DFT results

| Formula | Case | Theory | Ionization energy [eV] |
|---|---|---|---|
| gold monobromide (AuBr) | freestanding sheet | TPSS | 5.42 |